First-principles data

A surface O atom (bonded to Si; accepting an H bond from N, accepting an H bond from O; 0.4 Å below the adsorbate-free surface's top heavy atom) beside reacted SiMe3(NEt2) (turned into C7H20NSi (with H from the slab, with no bond to the surface)) on a-SiO2 with OH coverage of 4.1 nm⁻² (areal coverage of 0.69 per square nanometer) was studied in PBEsol ΔSCF on r2SCAN+rVV10 geometries (remark: its lab check passed, but had no case like this; one small patch, and a learned potential made the glass; the surface is metastable, as it has a lower form; other products may be lower), where its core-level O 1s binding energy (from the vacuum level of the adsorbate-free surface, calibrated to one measured line) equals 535.95 eV and its core-level O 1s binding-energy shift (relative to the substrate's own line) equals -2.21 eV.

Within HSE06 ΔSCF on r2SCAN+rVV10 geometries, a surface O atom (bonded to 5 Al; 2.2 Å below the adsorbate-free surface's top heavy atom) beside the adsorbed product of the step Hf(NEtMe)4 → Hf(NEtMe)3* + NEtMe* on bare α-Al2O3(0001) (coverage 0.73 per nm²) (remark: its lab check passed, but had no case like this; the product may have lower forms) is found to have a core-level O 1s binding energy (from the vacuum level of the adsorbate-free surface, calibrated to one measured line) of 535.40 eV and a core-level O 1s binding-energy shift (relative to the substrate's own line) of 0.16 eV.

A surface O atom (bonded to 2 H and Hf; donating an H bond to O; level with the surface's top heavy atom; one of 3 alike) of hydroxyl-terminated monoclinic HfO2 (-111) (terminal OH: 2.3 nm⁻², bridging OH: 2.3 nm⁻², H2O: 2.3 nm⁻²) was studied in HSE06 ΔSCF on r2SCAN+rVV10 geometries (remark: its lab check passed, but had no case like this), where its core-level O 1s binding energy (from the vacuum level, calibrated to one measured line) equals 537.99 eV and its core-level O 1s binding-energy shift (relative to the substrate's own line) equals 3.27 eV.